DFT results

formula; space group; case; method; computed widest band gap in the vicinity of the Fermi level [eV]; computed highest occupied to lowest unoccupied eigenvalue gap [eV]
HgZn3Te4; Pmn21; Bi substituting for Hg, 1 in 4; PBEsol; 0.775; 0.000